Computed values

- MnCoPtNi in Pmmm: TPSS net spin moment 1.35 μB/atom
- fcc Co: DFT (LDA) net spin moment 1.52 μB/atom [measured: saturation moment per atom = 1.7 μB (fcc, bulk phase value)]
- WMoTi2Pt2S12 in C2: r2SCAN+rVV10 net spin moment 0.14 μB/atom
- Al6Co5Pt in Cmmm: DFT-r2SCAN net spin moment 0.20 μB/atom
- TaFeSr2O6 in Fm-3m: MS0 net spin moment 0.50 μB/atom
- Fe3HoB2 in P6/mmm: LDA+U (remark: doubtful: the cell isn't fully relaxed) net spin moment 0.93 μB/atom
- Mn2SnSeS2 in C2/m, in the SnPt2SeS2 lattice: HISS net spin moment 1.30 μB/atom
- VZr2S4Se2 in Cm: vdW-DF2 net spin moment 0.12 μB/atom
- LaFe4Al8 in I4/mmm, spins alternating (110) planes: DFT (LDA) net spin moment 0.00 μB/atom
- Zn8Co in P-62m: DFT (LDA) net spin moment 0.04 μB/atom
- CoLaO3 in Imma: WC net spin moment 0.26 μB/atom [measured: CoLaO3 (phase not stated): saturation moment per atom = 0.14 μB (epitaxial film under tensile strain)]
- Sn4V in I-42m, ε_[100] = +2%, uniaxial: rMS-RPBEl net spin moment 0.00 μB/atom
- Fe5V4Ge in P4/mmm: WC net spin moment 0.31 μB/atom
- MoV2Se6 in P-6m2: DFT (LDA) net spin moment 0.16 μB/atom
- Co2HfP2 in I4/mmm: DFT-r2SCAN net spin moment 0.26 μB/atom
- VCo6Ge in P4/mmm, -1.5% biaxial strain in the (001) plane, other dimensions held: DFT (LDA) net spin moment 0.37 μB/atom